Compound & Space group & Functional & Reflectivity (450 nm) [%] & Reflectivity (550 nm) [%] & Reflectivity (633 nm) [%] & Reflectivity (650 nm) [%] \\
\hline
SrIrSn5 & P4/mmm & r2SCAN meta-GGA & 60 & 58 & 60 & 60 \\
LaYMgZn & P4mm & r2SCAN meta-GGA & 59 & 57 & 61 & 61 \\
Nb$_{5}$VIr$_{2}$ & P$\bar{4}$m2 & r2SCAN meta-GGA & 62 & 66 & 65 & 65 \\
ScRh2Ga & P4/mmm & r2SCAN meta-GGA & 53 & 48 & 51 & 51 \\
Mg4Rh2Ag3 & P-3m1 & r2SCAN meta-GGA & 51 & 57 & 67 & 68 \\
NbRuRhGa & F$\bar{4}$3m & r2SCAN meta-GGA & 57 & 51 & 51 & 50 \\
Bf-titanium monoboride & - & r2SCAN meta-GGA & 42 & 42 & 47 & 48 \\
LaNiPtAl5 & Imm2 & r2SCAN meta-GGA & 55 & 58 & 52 & 52 \\
Mg$_{5}$In$_{3}$ & Cmmm & r2SCAN meta-GGA & 84 & 85 & 84 & 83 \\
Th(BH4)3 & Fm-3c & r2SCAN meta-GGA & 3 & 0.0 & 27 & 52 \\
ZrPdCuAl & F-43m & r2SCAN meta-GGA & 39 & 40 & 48 & 51 \\
Sc$_{2}$NiAl$_{4}$Si$_{2}$ & I4/mmm & r2SCAN meta-GGA & 51 & 48 & 48 & 49 \\